DFT results

r2SCAN+D3(BJ) gives a 2D form of Hf2SnSe6 [C2/m] (2-layer-thick film) a cleavage energy of 0.3 J/m².